1. AgGa<sub>2</sub>Al<sub>3</sub> (C2/m), (010) facet, 4.3 Å film: r2SCAN average nearest-neighbor distance 2.788 Å, extent of the slab's atomic coordinates along the surface normal 2.939 Å, shortest interatomic distance d<sub>min</sub> 2.757 Å
2. La<sub>3</sub>PSe<sub>2</sub> (P-3m1): PBEsol electronic density of states near the Fermi level (within about 0.4 eV) 0.500 states/eV per atom
3. Sc<sub>3</sub>C<sub>2</sub> (P-3m1), S replacing C, 1 in 14: PBEsol substitution energy E<sub>sub</sub> -3.23 eV
4. ZrSSe (P2/m), 2D form, 4 layers: HISS computed min. direct gap 1.683 eV, reciprocal of the direction-averaged inverse hole effective mass 0.230 m_0
5. BaTeS3 (Pnma), (001) surface, 11.0 Å film: PET-MAD-S 1.6 (machine-learned potential) γ<sub>surf</sub> 0.31 J m⁻²
6. BaAg<sub>2</sub>SnSe<sub>3</sub>Te (P1), Zn replacing Ag (site 1 of 2), 1 in 8: PBEsol length of lattice vector a 6.589 Å, lattice parameter b 6.639 Å, c 6.745 Å, average of the 5 shortest interatomic distances from the doping site 2.697 Å, per-atom volume change ΔV/V<sub>0</sub> 0.466 %
7. η2-AlCu, Bi replacing Al (next to 5 Al and 6 Cu), 1 in 15: HSE06 substitution energy E<sub>sub</sub> 1.78 eV
8. Cu<sub>5</sub>Al<sub>2</sub>Si (I4/mmm): PBEsol electronic density of states near the Fermi level (within about 0.2 eV) 0.282 states/eV per atom
9. SrAl2Te4 (P4/nbm): PBEsol C<sub>13</sub> 15.99 GPa, C<sub>33</sub> 73.31 GPa, C<sub>44</sub> 18.21 GPa, Hill-averaged Poisson ratio 0.247, longitudinal acoustic velocity (polycrystalline average) 3.234 km s⁻¹, transverse wave speed c<sub>T</sub> in a polycrystalline solid 1.875 km s⁻¹
10. Pb<sub>2</sub>HfZrO<sub>6</sub> (R-3): LDA average electron effective mass 0.38 m_0
11. LaAuBi2 (P4/nmm), Ni substituting for Au, 1 in 8: PET-OMat-S (machine-learned potential) substitution energy E<sub>sub</sub> 0.66 eV
12. Sr<sub>2</sub>Pd<sub>2</sub>In<sub>3</sub> (C2/m), (001) facet, 13.9 Å film: rMS-RPBEl WF 3.49 eV